First-principles data

| Crystal | System | Functional | Remark | Interlayer adhesion energy per interface [meV Å⁻²] |
|---|---|---|---|---|
| 5L WS2 stack with AbA BcB CaC BcB CbC stacking | bottom-up stacking notation, uppercase anions | rev-vdW-DF2 | not checked against measurements; this method probably binds layers somewhat too strongly | 22.63 |